Crystal	Space group	Case	Theory	WF [eV]
rhombohedral Ti2MoN3	No. 166	(0001) surface plane	DFT-r2SCAN	5.82